Crystal, Symmetry, System, Theory, Remark, Axial hyperfine parameter b of copper-63 (A∥ = a_iso + 2b) [MHz]
rutile germanium oxide, P4_2/mnm, "point defect Cu(Ge), charge +1, spin 2, about C2v symmetry, nucleus: Cu with 6 O at 1.90 to 1.98 Å, part of the defect and with the most spin", DD-PBE0 on HSE06 geometries, "transition-metal guests' couplings missed their lab check; the orbital term is left out, and may be large", -8.30